DFT results

Cu2MgZrO4 (P2/m), pair: Mg Zr | a learned potential, in random cells that it relaxed and DFT didn't | chemical ordering energy predicted by a machine learning interatomic potential: 42 meV/atom
Ca2MnCuSi2 (P4/nmm), pair: Cu Mn | a learned potential, in random cells that it relaxed and DFT didn't | chemical ordering energy predicted by a machine learning interatomic potential: 1 meV/atom